First-principles data

compound & space group & case & functional & thermoelectric power from the band structure alone for 10¹⁹ electrons/cm³ at 600 K [uV/K] & m*_cond (10¹⁹ electrons/cm³, 600 K) [m_0] & electron Fermi-surface complexity factor (carrier density 10¹⁹ cm⁻³, T = 600 K) & power factor S²σ at optimal electron doping at 600 K for a relaxation time of 10 fs [μW/(cm K²)] & (S²σ)_max for electron doping along the highest-PF axis (CRTA, τ = 10 fs, T = 600 K) [μW/(cm K²)] & n-type PF_best/PF_worst at 600 K and the optimal doping for the best axis \\
\hline
In4S3 & C2/m, monoclinic & temperature: 600, bands: hse06, doping: 19 & Boltzmann transport at a constant relaxation time (r²SCAN's bands fitted to HSE06's, with spin-orbit coupling) & -409 & 0.88 & 1.6 & 17.9 & 37.4 & 7.8 \\